{"formula": "tetragonal Sr4Hf2ZrTiO12", "sg": "No. 83", "xc": "GGA-PBEsol", "remark": "doubtful: the cell and its end members may not have kept one structure", "ΔH_mix relative to Sr2HfZrO6 (P4/mbm) and Sr2HfTiO6 (P4/mbm) [meV per atom]": 5.193}
{"formula": "CdHgS2", "sg": "R3m", "case": "(11-20) surface, 6.2 Å film", "xc": "GGA-PBEsol", "ionization potential [eV]": 5.69}